Simulation summary

| Compound | Symmetry | System | Theory | Result |
|---|---|---|---|---|
| Ba₂Ta₁₅O₃₂ | R-3 | - | HSEsol | average DOS within approximately ±0.4 eV of the Fermi level 0.123 states/eV per atom |
| TiMo₃Ga₂C₂ | P3m1 | (11-20)-oriented surface, 6.1 Å thick film | r2SCAN | average DOS within approximately ±0.2 eV of the Fermi level 0.708 states/eV per atom |